Simulation summary

With DFT-PBEsol, we obtain for a (110)-oriented surface of InNb2Ti2 (C2/m) (12.7 Å film) a surface energy per unit area of 2.12 J m⁻².
With DFT-HSE06, we obtain for a (110)-oriented surface of GaNiFe2 (F-43m) (6.0 Å film) (remark: doubtful: it includes the strain energy of another functional's geometry) a surface energy per unit area of 1.50 J m⁻².
With DFT-HSE06, we obtain for a (0001)-oriented surface of In2Te (P-3m1) (16.6 Å film) (remark: doubtful: it includes the strain energy of another functional's geometry) a surface energy per unit area of 0.24 J m⁻².
Calculations on a (110)-oriented surface of SnAuAg (F-43m) (11.3 Å film) with r2SCAN+SOC (remark: doubtful: it includes the strain energy of another functional's geometry) yield a surface energy per unit area of 0.76 J m⁻².
With PET-MAD-S 1.6 (machine-learned potential), we obtain for a (010)-oriented surface of InMgCsAs2 (C2/m) (8.8 Å film) a surface energy per unit area of 0.51 J m⁻².
Calculations on a (10-10)-oriented surface of Pt2Ir (P-3m1) (12.0 Å film) with DFT (LDA) (remark: doubtful: it includes the strain energy of another functional's geometry) yield a surface energy per unit area of 2.51 J m⁻².
With DFT-PBEsol, we obtain for the (100) surface of SrPdSi3 (I4mm) (8.5 Å film) a surface energy per unit area of 0.99 J m⁻².
With DFT-r2SCAN, we obtain for a (110)-oriented surface of Pt3Rh2 (I4/mmm) (5.8 Å film) a surface energy per unit area of 2.26 J m⁻².